Calculated properties

Task: estimate the HSEsol result for NaCaClBr₂ (Cmcm).
Answer: calculated band gap 5.33 eV

Task: estimate the r2SCAN result for BaAg₂AlSe₄ (I222).
Answer: calculated band gap 0.00 eV

Q: What does PBEsol give for AgCuAuI₄ (C2)?
A: The density of electronic states g(E) within roughly 0.4 eV on either side of the Fermi level is 0.653 states/eV per atom and the mixing energy relative to AgCu₂I₄ and AgAu₂I₄ in the I-4 structure is -2.678 meV atom⁻¹.

Q: What does PET-OMat-S (machine-learned potential) give for Cu2Hg4Al2TeSe7 (Pm)?
A: The bulk elastic modulus is 48 GPa.

Q: What does PET-OMAD-S (machine-learned potential) give for a neutral Si vacancy (site 1 of 3) in Si7C (I-42m) (32-atom cell, Si-rich)?
A: The defect formation energy is 3.07 eV.

Task: estimate the HSE06 result for the neutral point defect Hᵢ in Co₅Pt₇ (Cm) (periodic cell with 36 atoms) (remark: doubtful: the cells may be in different spin or electronic states, so their differences needn't come from the stated change).
Answer: density of electronic states g(E) within roughly 0.4 eV on either side of the Fermi level 0.332 states/eV per atom, degree of spin polarisation around EF -14.82 %, net spin magnetic moment per cell 38.89 μB and highest spin magnetic moment among all atomic sites 2.405 μB

Q: What does r2SCAN+D3(BJ)-ATM give for GeAsSe (C2/m)?
A: The ΔEf is -0.14 eV/atom.

Task: estimate the PBEsol result for MnFe3CoNi (P4mm) (remark: doubtful).
Answer: density of electronic states g(E) within roughly 0.2 eV on either side of the Fermi level 1.154 states/eV per atom, degree of spin polarisation around EF -3.16 %, G_VRH 120.4 GPa, E_VRH 301.2 GPa, C11 424.9 GPa and C12 27.73 GPa

Task: estimate the PBEsol result for Mg₃CdSn₂O₈ (Pm).
Answer: G_VRH 68.37 GPa, E_VRH 173.3 GPa, frequency of the highest optical mode at Γ in the computed cell 663.4 1/cm, mixing energy relative to Cd₂SnO₄ and Mg₂SnO₄ in the Pbam structure 18.85 meV atom⁻¹, Poisson's ratio (Voigt–Reuss–Hill average) 0.267 and longitudinal wave speed cL in a polycrystal 6.189 km/s

Task: estimate the LDA result for Fe₃PtNi₂ (P4/mmm).
Answer: net magnetic moment μ 1.63 μB per atom

Q: What does PET-OMat-S+D3(BJ) (machine-learned potential) give for Ti₂Sn₃S₄Se₆ (Cm)?
A: The G_VRH is 21.18 GPa, the E_VRH is 53.40 GPa and the Poisson's ratio (Voigt–Reuss–Hill average) is 0.261.

Q: What does vdW-DF2 give for a PdAuBi₄(001) slab (P2₁/c) (thickness t = 10.2 Å)?
A: The work function is 4.30 eV.